SiCl2I⁻ formation by gas-phase elimination of atomic F from SiFCl2I⁻ was studied in ωB97M-V//ωB97X-D3(BJ) (remark: not checked against measurements), where its energy of dissociation at 0 K equals 4.40 eV.
the gas-phase dissociation Rh(hfac)(C2H4)2⁺ → Rh(C2H4)2⁺ + hfac (hfac: hexafluoroacetylacetonato) was studied in ωB97M-V//ωB97X-D3(BJ) (remark: not checked against measurements; a ground state's spin is unsure), where its energy of dissociation at 0 K equals 3.17 eV.
Within ωB97M-V//ωB97X-D3(BJ), the reaction IrF⁺(g) → Ir(g) + F⁺(g) (remark: not checked against measurements; includes a large, rough spin-orbit shift) is found to have an energy of dissociation at 0 K of 12.26 eV.
the gas-phase dissociation SiF3(OSiMe3)⁺ → SiF2(OSiMe3) + F⁺ was studied in ωB97M-V//ωB97X-D3(BJ) (remark: not checked against measurements), where its energy of dissociation at 0 K equals 14.75 eV.